Computed values

DFT (PBE) gives ordered Sn$_{0.25}$Ge$_{0.25}$Si$_{0.5}$O$_{2}$ in P1 an energy of mixing from SnSiO4 and GeSiO4 in the C2 structure of -2.732 meV/atom.